Calculated properties

* InI (Cmcm, No. 63), (001) face, 7.0 Å thick film: BLYP valence band maximum below the vacuum level 5.0 eV
* GeSb2Se2Te2 (R-3m), (11-20) surface, 8.5 Å film: PBE (remark: doubtful: it includes the strain energy of another functional's geometry) E_surf 0.3 J m-2
* SnSi5Ge6 (P3m1, No. 156), Bi dopant on a Si site (site 2 of 5), 1 in every 20 substituted: PBEsol unit-cell parameter a 4.025 angstrom, c lattice constant 19.59 angstrom, avg. dopant–NN distance (4 neighbors) 2.700 angstrom, change in average atomic volume 1.969 %
* Ga3As2Sb (Imm2, No. 44): PBEsol unit-cell parameter a 4.130 angstrom, unit-cell edge length b 12.37 angstrom, c lattice constant 5.819 angstrom, D_calc 5.372 g/cm3, mean NN distance 2.490 angstrom, shortest interatomic distance d_min 2.467 angstrom
* Ta (Im-3m), (001) surface, 13.3 Å film: PET-OMat-S (machine-learned potential) E_surf 2.5 J m-2; vs lab value: Ta (Im-3m): mean surface energy = 2.5 J/m² (at the melting point)
* Zr3MoC4 (C2/m): PBEsol unit-cell parameter a 10.74 angstrom, unit-cell edge length b 3.233 angstrom, c lattice constant 5.595 angstrom, angle β between the conventional lattice vectors a and c 100.1 deg
* Ta2N (P-31m, No. 162), (10-10) face, 13.7 Å thick film: PBEsol work function 4.1 eV
* TiZrHf2O8 (P-4m2, No. 115), N dopant on an O site (next to 2 Hf and 1 Ti), 1 in every 16 substituted: PBE+U M_tot per cell 0.999 μB, highest spin moment of any atom 0.466 μB
* C49 TiSi2 (Cmcm, No. 63), (001) face, 7.1 Å thick film: LDA work function 4.7 eV; vs lab value: TiSi2 (Fddd): work function = 3.95 eV
* ThGeTe (I4/mmm, No. 139): r2SCAN (remark: doubtful) DOS within ~0.2 eV of EF 0.137 states/eV per atom
* Sn3Si5 (P-43m, No. 215): PBEsol unit-cell parameter a 5.849 angstrom, D_calc 4.121 g/cm3, mean NN distance 2.468 angstrom, mean separation ⟨d⟩ between tin and its 4 closest neighbors 2.580 angstrom
* GaRu3 (P63/mmc, No. 194): PBE DOS within ~0.2 eV of EF 1.429 states/eV per atom